| compound | space group | case | method | remark | result | measured |
|---|---|---|---|---|---|---|
| C2 Hf1 Si1 Ti3 | Cmcm, orthorhombic | - | GGA-PBEsol | - | DOS within ~0.4 eV of EF 0.470 states/eV per atom | - |
| Ca1 Cu2 Ge2 Sc1 | P-3m1, trigonal | - | HSE06 hybrid DFT | - | calculated bandgap 0.00 eV | - |
| Pd3 Se4 Tl2 | Fmmm, orthorhombic | - | DFT-LDA | doubtful: it includes the strain energy of another functional's geometry | E_form -0.32 eV atom⁻¹ | - |
| Hf2 Nb1 Se3 Te3 | P3m1, trigonal | +2% (0001) biaxial strain, out-of-plane dimension fixed | MS-PBEl | - | DOS within ~0.2 eV of EF 0.443 states/eV per atom | - |
| RhC4N2H4Br2 | Cmmm, orthorhombic | - | HISS | - | highest spin moment of any atom 0.690 μ_B | - |
| C1 Cu1 Y1 | P42/mmc, tetragonal | - | r2SCAN meta-GGA | - | compression modulus 125 GPa | - |
| As2 Co1 Zr2 | P63/mmc, hexagonal | - | HSE06 hybrid DFT | - | calculated bandgap 0.00 eV | - |
| C20H10N2 | P-1 | at 6 GPa | r²SCAN+D3(BJ) | - | effective mass of electrons 1.84 m_e | - |
| NbIr2Co | P4/mmm | - | HSE06 hybrid DFT | doubtful: it includes the strain energy of another functional's geometry | E_form -0.43 eV atom⁻¹ | - |
| Ca2Ni4AgSb3 | P-4m2 | - | r2SCAN meta-GGA | - | density 6.864 g/cm3; average nearest-neighbor distance ⟨dNN⟩ 2.649 Å; lattice constant a 4.341 Å; unit-cell parameter c 10.12 Å; mean radius of the first coordination shell around the nickel site 2.524 Å | - |
| Co1 Rh3 | Pm-3m, cubic | +1.5% strain applied along the [110] axis | PBEsol+DMFT | - | largest long-lived d-shell local moment in the paramagnetic state 0.846 μ_B; largest unscreened (instantaneous) d-shell local moment 1.698 μ_B; effective mass enhancement 1.622 | - |
| Cd4 O8 Si1 Sn1 | P2/m, monoclinic | - | SevenNet-l3i5+D3(BJ) (machine-learned potential) | without LO-TO splitting | top zone-centre optical mode 747 1/cm | - |
| HgPbSSe | P2/m | - | GGA-PBEsol | - | effective mass of electrons 0.29 m_e | - |
| Co1 Pt6 Rh2 Sc3 | C2/m, monoclinic | -3.6% (001) biaxial strain, out-of-plane dimension fixed | r2SCAN meta-GGA | - | DOS within ~0.4 eV of EF 0.608 states/eV per atom; spin polarization near the Fermi level -10.04 %; highest spin moment of any atom 1.986 μ_B; mean in-plane stress (negative in compression) -22.18 GPa | - |
| Y6CP2S3 | C2/m | +1.5% shear strain between [100] and [010] | MACE-MPA-0 (machine-learned potential) | - | strain energy per atom 0.735 meV atom⁻¹; τ_shear 0.743 GPa | - |
| α-SnSe | - | +2.25% [100]/[001] shear strain | r²SCAN+rVV10 | - | direction-averaged hole mass mh (harmonic mean) 0.308 m_e; strain energy per atom 0.842 meV atom⁻¹; τ_shear 0.438 GPa | unstrained SnSe (orthorhombic, Pnma): hole mass 0.15 m_e (density-of-states) |